According to r2SCAN meta-GGA, La3IrPt (C2/m) has an absorption of a small sphere in water (400 to 700 nm) of 17 μm²/μm³ and an absorption of a small sphere in water (700 to 1350 nm) of 7.1 μm²/μm³. At the r2SCAN meta-GGA level, Sc3Mg2Pt3 (#193) shows an absorption of a small sphere in water (400 to 700 nm) of 21 μm²/μm³ and an absorption of a small sphere in water (700 to 1350 nm) of 4.5 μm²/μm³. According to r2SCAN meta-GGA, CaCo4P2 (#136) has an absorption of a small sphere in water (400 to 700 nm) of 17 μm²/μm³ and an absorption of a small sphere in water (700 to 1350 nm) of 4.2 μm²/μm³. At the r2SCAN meta-GGA level, CoGaGe (Pnma) shows an absorption of a small sphere in water (400 to 700 nm) of 14 μm²/μm³ and an absorption of a small sphere in water (700 to 1350 nm) of 6.3 μm²/μm³. According to r2SCAN meta-GGA, Ag3Au8In (#10) has an absorption of a small sphere in water (400 to 700 nm) of 30 μm²/μm³ and an absorption of a small sphere in water (700 to 1350 nm) of 1.3 μm²/μm³. According to r2SCAN meta-GGA, Y3ZnS2 (Immm) has an absorption of a small sphere in water (400 to 700 nm) of 25 μm²/μm³ and an absorption of a small sphere in water (700 to 1350 nm) of 7.9 μm²/μm³. At the r2SCAN meta-GGA level, Sc8P3OS4 (R-3m) shows an absorption of a small sphere in water (400 to 700 nm) of 18 μm²/μm³ and an absorption of a small sphere in water (700 to 1350 nm) of 20 μm²/μm³. According to r2SCAN meta-GGA, FeCoPt2 (#123) has an absorption of a small sphere in water (400 to 700 nm) of 11 μm²/μm³ and an absorption of a small sphere in water (700 to 1350 nm) of 4.5 μm²/μm³. At the r2SCAN meta-GGA level, ScPd4Au (#65) shows an absorption of a small sphere in water (400 to 700 nm) of 12 μm²/μm³ and an absorption of a small sphere in water (700 to 1350 nm) of 5.0 μm²/μm³. According to r2SCAN meta-GGA, TiCoNiSi (F-43m) has an absorption of a small sphere in water (400 to 700 nm) of 9.2 μm²/μm³ and an absorption of a small sphere in water (700 to 1350 nm) of 6.0 μm²/μm³. At the r2SCAN+rVV10 level, Ca4La2Bi3O2 (#139) shows an absorption of a small sphere in water (400 to 700 nm) of 9.0 μm²/μm³ and an absorption of a small sphere in water (700 to 1350 nm) of 2.1 μm²/μm³. At the r2SCAN meta-GGA level, BaSrPt2Ga2 (#164) shows an absorption of a small sphere in water (400 to 700 nm) of 28 μm²/μm³ and an absorption of a small sphere in water (700 to 1350 nm) of 11 μm²/μm³.